Formula; System; Theory; Remark; Zr 3d5/2 binding energy (referenced to the vacuum level of the adsorbate-free surface, calibrated to one measured line) [eV]
hydroxylated monoclinic ZrO2(-111) surface (4.5 bridging OH/nm²); "Zr atom (in C7H10NZr; bonded to N and 6 C, and to 2 O of the surface) of the adsorbed product of the step O-Zr(C5H5)(NMe2)2* → O-Zr(C5H5)(NMeCH2)* + HNMe2 (earlier: ZrCp(NMe2)3 binds at O-H and loses NMe2 as HNMe2), adsorption density 0.75 nm⁻²"; r²SCAN ΔSCF on r²SCAN+rVV10 geometries; "its lab check passed, but had no case like this; its calibration, in a metal, may not carry over; the product may have lower forms; less sure for a transition metal in a compound"; 184.91